DFT results

Task: estimate the PBEsol on HSE06 geometries result for Sc on Al's site next to interstitial N in wurtzite AlN in P63mc (charge +1, spin 1, about Cs symmetry, nucleus: Al with 4 N at 1.86 to 1.90 Å, 4.34 Å from the atom with the most spin, mean of 2 alike) (remark: the isotropic part lacks core polarization).
Answer: isotropic ²⁷Al hyperfine coupling a 4.47 MHz and axial ²⁷Al hyperfine coupling b (A∥ = a + 2b) 0.64 MHz